First-principles data

* NaCu3S8 (space group #148): r2SCAN density 3.75 g/cm³, energy above competing phases 67 meV/atom, cohesive energy 3.29 eV/atom, states at Fermi level 0.69 per eV per atom
* PbHgSe2 (space group P3m1): optB86b-vdW net moment 0.0 μB/atom
* Ba2MnS3 (space group #62): r2SCAN+rVV10 mean electron mass 0.63 m_e
* Ac3ZrSb3Te2 (space group #193): r2SCAN+rVV10 spin polarisation of the current, negative for the minority spin 0.0 %, root-mean-square Fermi velocity 2.96 10⁵ m/s, lowest plasma frequency of any direction 0.77 eV, resistivity times mean free path 221.4 10⁻¹⁶ Ω m², resistivity times mean free path, along the best axis 205.0 10⁻¹⁶ Ω m², resistivity times mean free path, along the worst axis 263.6 10⁻¹⁶ Ω m²
* Li2HgSnTe4 (space group #121): derived from HSE06 and from r2SCAN's bands with HSE06's correction to the gap (with spin-orbit coupling) calculated band gap with spin-orbit coupling 1.02 eV
* NaBaBi (space group #62): r2SCAN mean electron mass 0.35 m_e
* Rb2LiAlH6 (space group #166), element: Li, hole: whole: r2SCAN, with a whole hole first inflection of the Li K edge with a whole hole 58.90 eV, first peak of the Li K edge with a whole hole 59.40 eV, cross-section at the first peak of the Li K edge with a whole hole 14.38 Mb, tallest peak of the Li K edge with a whole hole 59.40 eV
* YIr2Si2 (space group #139): linear response in r2SCAN electron-phonon coupling λ 0.34
* LuRuH3 (space group #221): r2SCAN net moment 0.0 μB/atom
* Mg2TaN3 (space group #12): HSE06 calculated least direct gap 2.54 eV
* Ru3OsSi4 (space group #229): r2SCAN volume 12 Å³/atom
* TlAcSe2 (space group #166): r2SCAN electronic permittivity 6.44, lowest optical vibration at Γ 36 cm⁻¹, top vibration frequency 171 cm⁻¹
* MgHSCl (space group #31): LDA depth of absorption at 30.4 nm by TDDFT 370.4 nm, depth of absorption at 58.4 nm by TDDFT 16.8 nm, reflectance at 30.4 nm by TDDFT 0.20 %, reflectance at 58.4 nm by TDDFT 8.1 %, depth of absorption at 30.4 nm over that at 58.4 nm 22.1
* Li2SnO3 (space group #12): HSE06 calculated band gap 5.2 eV
* dolomite-type MgSn(BO3)2: r2SCAN+rVV10 static permittivity 8
* Ti4C (space group R-3m): r2SCAN net moment 0.0 μB/atom